| Compound | Space group | Functional | Result |
|---|---|---|---|
| La2U2Se9 | Pmma | r2SCAN+rVV10 | transport spin polarization Pt -54 % |
| NaMgScBr6 | P-31c, no. 163 | HSE | calculated smallest direct gap 4.56 eV; calculated band gap including spin-orbit coupling 4.40 eV; calculated lowest direct bandgap including spin-orbit interaction 4.42 eV |
| GeS | I4/m | r2SCAN+rVV10 shifted to the HSE06 gap | calculated absorption edge offset above Eg 0.39 eV; threshold energy for direct absorption of 10 per micrometer 2.62 eV; linear absorption coefficient (direct transitions, 589 nm) 0.00 per μm; ideal PCE at 0.5 μm absorber thickness (direct transitions only) 13.7 % |
| CuHgPdO4 | Imma, no. 74 | r²SCAN | E_hull 20 meV per atom; cohesive energy of the solid 3.37 eV/atom; calculated density 8.38 g cm⁻³; spin-orbit-corrected formation energy per atom -0.543 eV/atom |